formula, symmetry, system, method, result
ordered Hg0.5Cd0.5Se0.5S0.5, "Cc, monoclinic", -, r2SCAN+rVV10, atomic volume 26.9 A^3/atom
ordered LiTe0.5S1.5, "P2_1/c, monoclinic", (0 1 1) surface, r2SCAN+rVV10, surface energy per unit area 0.33 J m⁻²